DFT results

According to DFT (PBEsol), orthorhombic Ba2SiO4 in Pnma (at 1.5 GPa) (remark: doubtful) has a hole mass (harmonic mean over directions) of 2.584 m_e.